Calculations on trigonal Y₃Zn₂Ga (P3̄m1) (+2.4% (0001) biaxial strain, out-of-plane dimension fixed) with rev-vdW-DF2 yield an electronic DOS in a window of about ±0.2 eV centered on the Fermi energy of 0.927 states/eV per atom.
Calculations on tetragonal IrNiP (P4/nmm) with DFT-PBEsol yield an electronic DOS in a window of about ±0.2 eV centered on the Fermi energy of 0.105 states/eV per atom, a VRH shear modulus G of 84.29 GPa, a Hill-averaged Young's modulus of 229.1 GPa, a C11 of 350.2 GPa, a C12 of 208.9 GPa and a C13 of 217.2 GPa.
With DFT (LDA), we obtain for rutile VO2 (P42/mnm) (+1.5% shear strain between [001] and [100]) an electronic DOS in a window of about ±0.2 eV centered on the Fermi energy of 0.533 states/eV per atom, a spin polarisation of the electronic states near the Fermi level of 83.55 % and a largest atomic spin magnetic moment of 1.117 Bohr magnetons.
With SG4, we obtain for rhombohedral TiTa₅Ge₃ (R3) (+1.6% equibiaxial strain in (0001)) an electronic DOS in a window of about ±0.2 eV centered on the Fermi energy of 0.480 states/eV per atom.
With vdW-DF3-opt1, we obtain for tetragonal CaPdCuGa₂ (I4̄m2) (external pressure of 5 GPa) an electronic DOS in a window of about ±0.2 eV centered on the Fermi energy of 0.509 states/eV per atom.
With WC, we obtain for cubic Cu₃BiTe₄ (P4̄3m) an electronic DOS in a window of about ±0.2 eV centered on the Fermi energy of 0.618 states/eV per atom.
With WC, we obtain for trigonal MnTaNb (P3m1) (same cell size and shape as TiTaNb) an electronic DOS in a window of about ±0.2 eV centered on the Fermi energy of 0.852 states/eV per atom and an avg. Fermi velocity vF of 4.088 10⁵ m/s.
Calculations on Zr3VC3N (R3m) with SG4 yield an electronic DOS in a window of about ±0.2 eV centered on the Fermi energy of 0.249 states/eV per atom.